When cubic perovskite NbKO3 is calculated with optB88-vdW, the isotropic shear modulus is 117 GPa, the effective isotropic Young modulus Y is 290 GPa, the isotropic Poisson's ratio is 0.236, the second-order elastic constant C11 is 399 GPa, the second-order elastic constant C12 is 75.0 GPa and the second-order elastic constant C13 is 75.0 GPa. Experiment gives NbKO3 (Pm-3m) a C11 of 255 GPa (cubic perovskite) and a C12 of 80 GPa (cubic perovskite).